Within rev-vdW-DF2//r2SCAN+rVV10, the reaction Ru(C6H6)(chd) → Ru(C6H6)* + chd (Ru(C6H6)(chd) = (benzene)(1,3-cyclohexadiene)ruthenium) at a full inhibitor layer of acetic acid (bound by AcOH + OH* → C2H3O2* + H2O; 3.4 per nm²), less one molecule per cell, on non-crystalline SiO2 with 4.1 surface OH groups per square nanometer (1.45 nm² supercell) (remark: not checked against measurements; from a constrained structure, not a true saddle; one patch of a glass that a learned potential made; the constraint may raise the top; the slab has a lower form; the true top may be higher) is found to have a transition-state energy (relative to the separated reactants) of 2.54 eV, an activation barrier (from the adsorbed state) of 3.22 eV and a shift of the transition-state energy by the inhibitor (inhibited less uninhibited surface, each at its best site) of 1.82 eV.

the gas-phase dissociative ionization e⁻ + TiCl(OMe)3 → TiCl(OMe)2 + OCH3⁺ (rearranged) + 2 e⁻ was studied in B2GP-PLYP-D3(BJ)//ωB97X-D3(BJ) (remark: not checked against measurements), where its thermochemical threshold energy at 0 K equals 11.33 eV.

the gas-phase dissociative ionization e⁻ + Ta(NtBu)F3 → TaF3⁺ + NtBu + 2 e⁻ was studied in r2SCAN-D4//ωB97X-D3(BJ) (remark: not checked against measurements), where its thermochemical threshold energy at 0 K equals 13.90 eV.

Within r2SCAN+rVV10, diffusion of the Si vacancy along the coincidence interface of Pnma NiSi(010) with two sheets of graphene (4:21 interface supercell, layers twisted by 12.6°, graphene lattice strained 2.4% and 1%) (remark: the same calculation in r2SCAN missed its lab check; an idealized interface) is found to have a segregation energy from the same defect in bulk NiSi (negative if bound) of -1.12 eV.